DFT (r2SCAN) run on tetragonal ordered ZrTiGe0.5Si0.5 (P4mm) finished: modulus of rigidity = 76.3 GPa, tensile modulus = 192 GPa, Poisson's ratio σ = 0.26, density = 5.83 g/cm³, bulk modulus = 131 GPa, universal anisotropy index (5G_V/G_R + K_V/K_R − 6) = 1.5
r²SCAN+rVV10 run on trigonal RbCaBiBr6 (P312) finished: modulus of rigidity = 4.7 GPa, tensile modulus = 12.6 GPa, Poisson's ratio σ = 0.35, density = 3.95 g/cm³, bulk modulus = 12.1 GPa, universal anisotropy index (5G_V/G_R + K_V/K_R − 6) = 2.8
DFT (r2SCAN) run on antiperovskite Sc3InN finished: modulus of rigidity = 89.2 GPa, tensile modulus = 212 GPa, Poisson's ratio σ = 0.19, density = 4.95 g/cm³, bulk modulus = 113 GPa, universal anisotropy index (5G_V/G_R + K_V/K_R − 6) = 0.00
DFT (r2SCAN) run on trigonal ordered ZnSe0.5S0.5 (P3m1) finished: modulus of rigidity = 32.0 GPa, tensile modulus = 83.5 GPa, Poisson's ratio σ = 0.30, density = 4.75 g/cm³, bulk modulus = 70.7 GPa, universal anisotropy index (5G_V/G_R + K_V/K_R − 6) = 0.23
DFT (r2SCAN) run on rhombohedral Zr3TaZn8 (R3m) finished: modulus of rigidity = 78.4 GPa, tensile modulus = 195 GPa, Poisson's ratio σ = 0.24, density = 8.44 g/cm³, bulk modulus = 125 GPa, universal anisotropy index (5G_V/G_R + K_V/K_R − 6) = 0.00
DFT (r2SCAN) run on tetragonal Mg2Pd3Zn (P4/mmm) finished: modulus of rigidity = 50.0 GPa, tensile modulus = 131 GPa, Poisson's ratio σ = 0.31, density = 7.95 g/cm³, bulk modulus = 118 GPa, universal anisotropy index (5G_V/G_R + K_V/K_R − 6) = 1.1
DFT (r2SCAN) run on rhombohedral Ba2EuTaO6 (R-3) finished: modulus of rigidity = 48.5 GPa, tensile modulus = 130 GPa, Poisson's ratio σ = 0.34, density = 7.56 g/cm³, bulk modulus = 138 GPa, universal anisotropy index (5G_V/G_R + K_V/K_R − 6) = 0.45
DFT (r2SCAN) run on triclinic La2Ti3O9 (P-1) finished: modulus of rigidity = 39.1 GPa, tensile modulus = 107 GPa, Poisson's ratio σ = 0.36, density = 5.07 g/cm³, bulk modulus = 127 GPa, universal anisotropy index (5G_V/G_R + K_V/K_R − 6) = 1.6
DFT (r2SCAN) run on rhombohedral Mn3Co3Si2 (R3m) finished: modulus of rigidity = 112 GPa, tensile modulus = 275 GPa, Poisson's ratio σ = 0.22, density = 7.37 g/cm³, bulk modulus = 166 GPa, universal anisotropy index (5G_V/G_R + K_V/K_R − 6) = 0.63
DFT (r2SCAN) run on CuWO4 (P21/c) finished: modulus of rigidity = 89.2 GPa, tensile modulus = 231 GPa, Poisson's ratio σ = 0.30, density = 7.86 g/cm³, bulk modulus = 186 GPa, universal anisotropy index (5G_V/G_R + K_V/K_R − 6) = 1.8; vs observed: CuWO4 (P-1): density = 7.5 g/cm³ (298 K), bulk modulus = 139 GPa
DFT (r2SCAN) run on Ta5Fe (P4/mmm) finished: modulus of rigidity = 68.5 GPa, tensile modulus = 184 GPa, Poisson's ratio σ = 0.35, density = 15.8 g/cm³, bulk modulus = 200 GPa, universal anisotropy index (5G_V/G_R + K_V/K_R − 6) = 0.05
r²SCAN+rVV10 run on tetragonal YScTe (P4/nmm) finished: modulus of rigidity = 44.8 GPa, tensile modulus = 112 GPa, Poisson's ratio σ = 0.25, density = 5.80 g/cm³, bulk modulus = 73.1 GPa, universal anisotropy index (5G_V/G_R + K_V/K_R − 6) = 0.93